First-principles data

When Lu2RuNi3 in R-3m (-3.6% biaxial strain in the (10-10) plane) is calculated with DFT-PBEsol, the lowest zone-center optical phonon frequency (negative if imaginary) is 103.4 cm⁻¹.
When MgCeSn in I4/mmm (+1% biaxial strain in the (100) plane) is calculated with DFT-r2SCAN, the calculated bandgap is 0.0 eV.
We ran DFT-r2SCAN on ZrSi5C6 in R3 (on the lattice of TiSi5C6) (remark: without LO-TO splitting) and found that its highest-frequency Γ mode without LO–TO splitting is 949 cm⁻¹.
We ran DFT-r2SCAN on WSTe in F-43m (remark: without LO-TO splitting) and found that its highest-frequency Γ mode without LO–TO splitting is 421 cm⁻¹.
We ran rigid-ion Morse (force field) on Sr3Sc2O6 in I4/mmm (+2.4% biaxial strain in the (001) plane) and found that its volume per atom is 16 Å3/atom.
When Cs2SrMnI5Br in I4mm is calculated with DFT-HSE06, the highest Gamma-point phonon wavenumber of the calculated cell is 156.8 cm⁻¹ and the maximum site-projected spin moment is 4.650 μ_B.
We ran DFT-HSE06 on K2PdPt2Te4 in Fmmm and found that its avg. distance from Pd to its 4 NNs is 2.617 Å.
We ran r2SCAN+D3(BJ) on LiTaIrAl in F-43m (+4.5% biaxial strain in the (001) plane, other dimensions held) and found that its energy relative to the unstrained structure is 70.90 meV per atom and its average in-plane stress (tensile positive) is 16.08 GPa.